PBE0-D3(BJ)//ωB97X-D3(BJ) predicts that the gas-phase dissociative electron attachment e⁻ + SbCl3(SMe2) → SbCl2(SMe2) + Cl⁻ (remark: not checked against measurements) has a thermochemical onset at 0 K of -0.09 eV.
CCSD(T)//ωB97X-D3(BJ) gives the gas-phase dissociative electron attachment e⁻ + Ni(MeCp)H → NiH + MeCp⁻ (remark: not checked against measurements) a thermochemical onset at 0 K of 1.46 eV.
PBE0-D3(BJ)//ωB97X-D3(BJ) predicts that the gas-phase process Co(CO)2(NO)·py + e⁻ → Co(CO)2(NO)⁻ + py⁺ + e⁻ (py: pyridine) (remark: not checked against measurements) has a thermochemical onset at 0 K of 8.30 eV.
B2GP-PLYP-D3(BJ)//ωB97X-D3(BJ) gives the gas-phase dissociative electron attachment e⁻ + MgCpCl → MgCp⁻ + Cl (remark: not checked against measurements) a thermochemical onset at 0 K of 3.91 eV.
PBE0-D3(BJ)//ωB97X-D3(BJ) predicts that the gas-phase dissociative electron attachment e⁻ + PH(NEtMe)2 → PH(NEtMe)⁻ + NEtMe (remark: not checked against measurements) has a thermochemical onset at 0 K of 2.05 eV.
PBE0-D3(BJ)//ωB97X-D3(BJ) gives the appearance of Cl⁺ from gaseous GaCl2(NiPr2) under electron impact (co-products: GaCl(NiPr2) + 2 e⁻) (remark: not checked against measurements) a thermochemical onset at 0 K of 17.26 eV.
PBE0-D3(BJ)//ωB97X-D3(BJ) predicts that e + PCl2(NiPr2) → NiPr2 + PCl2+ + 2e (dissociative ionization, gas phase) (remark: not checked against measurements) has a thermochemical onset at 0 K of 11.65 eV.
ωB97M-V//ωB97X-D3(BJ) predicts that the gas-phase dissociative ionization e⁻ + GeMe3(dmp) → GeMe3 + dmp⁺ (rearranged) + 2 e⁻ (dmp: 3-dimethylaminopropyl) (remark: not checked against measurements) has a thermochemical onset at 0 K of 8.27 eV.